First-principles data

formula & space group & case & method & remark & result \\
\hline
Ge(110) with one F on each top Ge atom & - & etch step (*Ge)GeF3 + Br(g) → *Ge• + GeBrF3(g) (Br• breaking the last Ge-Ge back bond; once the site has reacted with 2 F2), in-plane supercell area: 1.36 nm2 & r2SCAN+rVV10 & - & zero-point correction to the activation barrier (from the adsorbed state) -0.01 eV \\
substitutional Ga on the Ta site in amorphous Cu$_{50}$Ta$_{50}$ & - & site average & RPBE on r2SCAN geometries & not checked against measurements; a learned potential made the glass; only 2 sites gave a value & substitution energy (against bulk Ga and bulk Ta) -0.20 eV \\
zinc-blende ZnS & F-43m, No. 216 & Li interstitial ($\mathrm{Li_{i}}$), at the global minimum of its migration energy profile & HSE06 & not checked against measurements & isotropic principal value of the elastic dipole (positive if it expands the crystal) (charge +1, Fermi level at the valence band top) 5.0 eV \\
hydroxylated α-Al2O3(0001), with 15.3 bridging OH per nm² & - & Si atom (in Cl4Si2; bonded to 3 Cl and Si) of the adsorbed product of the step O-H* + O-Si(SiCl3)Cl2* → (O)2Si(SiCl3)Cl* + HCl (earlier: Si2Cl6 binds at O-H and loses Cl as HCl; SiCl3 = trichlorosilyl), coverage 0.73 per nm² & PBEsol ΔSCF on r2SCAN+rVV10 geometries & its lab check passed, but had no case like this; the product may have lower forms & core-level Si 2p3/2 binding energy (from the vacuum level of the adsorbate-free surface, calibrated to one measured line) 106.90 eV \\
bare Cu2O(111) & - & N atom (in C8H21N2Si; bonded to H, C and Si; donating an H bond to O) of reacted SiH2(NHtBu)2 (split into C8H21N2Si (on Cu and O) and OH (with O from the slab, with no bond to the surface)), coverage 0.81 per nm² & PBEsol ΔSCF on r2SCAN+rVV10 geometries & not checked against measurements; another termination may be more stable; the surface is metastable, as it has a lower form; includes a rearrangement of the slab; other products may be lower & core-level N 1s binding-energy shift (relative to N bonded to H, C and Si in gaseous SiH2(NHtBu)2) -0.09 eV \\
amorphous InGaZnO4 & - & O atom (bonded to 3 In and 1 Zn; 2.69 Å from the defect) at interstitial H (charge +1; as a hydroxyl; nearest metals Ga at 2.3 Å, In at 2.5 Å, Zn at 2.5 Å, In at 2.8 Å and In at 3.4 Å) & LAK on r2SCAN geometries & such values missed their lab check; a learned potential made the glass; includes a lasting rearrangement of the glass & quadrupole coupling C_Q of ¹⁷O 2.60 MHz \\
monoclinic HfO$_{2}$ & - & C-La pair ($\mathrm{C_{O}}$–$\mathrm{La_{Hf}}$), 3-fold Hf-coordinated O site, mean distance 2.08 Å, total magnetic moment 1 μB for q = +2 and 2 μB for q = +1, metastable configuration for q = +1 & r2SCAN & it has rearranged away from the named sites; one charge is never the lowest (negative U); a lower electronic state was found; such values missed their lab check & relaxation energy (charge +2, from the geometry of charge +1) 1.00 eV; Huang Rhys factor (charge +2, from the geometry of charge +1) 29; effective phonon energy (charge +2, along the +2/+1 configuration coordinate) 28 meV; relaxation energy (charge +1, from the geometry of charge +2) 0.98 eV; Huang Rhys factor (charge +1, from the geometry of charge +2) 28; effective phonon energy (charge +1, along the +2/+1 configuration coordinate) 28 meV \\
monoclinic ZrO$_{2}$ & - & Hf-vacancy pair ($\mathrm{Hf_{Zr}}$–$\mathrm{Va_{O}}$), defect charge 0, O site with CN = 4, host d(O–Zr) = 2.15–2.27 Å & r2SCAN & the vacancy's electrons may be shared out unevenly & Bader charge of O (mean over 2 atoms 2.1 Å from the defect's centre) -1.38 e; Bader charge of O (mean over 2 atoms 2.3 Å from the defect's centre) -1.31 e; Bader charge of Zr (one atom 2.7 Å from the defect's centre, the lower in value of 2 sorts there) 2.06 e; Bader charge of Zr (one atom 2.7 Å from the defect's centre, the higher in value of 2 sorts there) 2.42 e; Bader charge of O (one atom 2.9 Å from the defect's centre) -1.32 e; Bader charge of O (one atom 3.0 Å from the defect's centre) -1.36 e \\